Calculated properties

| Compound | Symmetry | Method | E_f [eV/atom] | experiment |
|---|---|---|---|---|
| α-tantalum hemicarbide | P-3m1 | PET-MAD (a learned potential that was trained on r2SCAN), at its own relaxed structure and not DFT's | -0.7 | formation enthalpy = -197.5 kJ/mol (298 K) |
| cubic chromium nitride | - | BEEF-vdW | -0.5 | formation enthalpy = -117.2 kJ/mol, or -0.6073 eV/atom (298 K) |
| La4FeSb2S10 | Pbcm | HSE06 | -1.6 | - |
| B19 MoPt | - | PET-MAD (a learned potential that was trained on r2SCAN), at its own relaxed structure and not DFT's | -0.3 | - |